compound, space group, method, result
PbHg2I6 (lead mercury iodide), "C2/m, #12", HSE06, calculated lowest direct bandgap 2.58 eV
InCdAsS, "R3m, #160", r2SCAN, calculated lowest direct bandgap 0.28 eV
Sr4PS2Cl, "Cmmm, #65", HSE06, calculated lowest direct bandgap 2.20 eV
Rb2Pt3Te4 (rubidium platinum telluride), "Fmmm, #69", r2SCAN, calculated lowest direct bandgap 1.22 eV
Be(OH)2, P31, HSE06, calculated lowest direct bandgap 7.25 eV
CaThTe2, R3m, HSEsol, calculated lowest direct bandgap 0.68 eV; density 7.17 g/cm³; formation energy ΔEcp relative to the most competing phases 74 meV per atom
C4H2S4, P1, HSE06, calculated lowest direct bandgap 1.42 eV
LiNbRhGa intermetallic, "F-43m, #216", HSE06, calculated lowest direct bandgap 1.51 eV
NiTi2S4 (nickel titanium sulfide), "Cm, #8", HSE06, calculated lowest direct bandgap 0.32 eV
Sr3AsN, "Pnma, #62", PBE, calculated lowest direct bandgap 0.66 eV
Ba2CuPdO4 (barium copper palladium oxide), "P2_1/m, #11", r2SCAN, calculated lowest direct bandgap 0.61 eV
TlSrBr3 (thallium strontium bromide), "Cmcm, #63", HSE06, calculated lowest direct bandgap 4.69 eV
AlCr(BO3)2, R-3, HSE06, calculated lowest direct bandgap 5.19 eV; density 3.96 g/cm³
Na2MnI4 (sodium manganese iodide), "I-42m, #121", r2SCAN, calculated lowest direct bandgap 3.76 eV
ordered Na0.5Li0.5BeN, "I4/mcm, #140", HSE06, calculated lowest direct bandgap 3.56 eV; density 2.18 g/cm³
HgAu2Se2 (mercury gold selenide), "P2_1/m, #11", r2SCAN+rVV10, calculated lowest direct bandgap 1.61 eV